First-principles data

## RbPbInCl4 in I4mm
HSE06 hybrid DFT results
calculated minimum direct band gap: 3.38 eV
calculated E_g^SOC: 2.45 eV
calculated direct gap E_g,dir with spin-orbit coupling included: 2.45 eV